DFT results

crystal  space group  system  method  magnetic moment [Bohr magnetons per atom]
tetragonal CuFeBi  P4/nmm, No. 129  +1.6% uniaxial strain along [001], other dimensions held  r²SCAN  0.91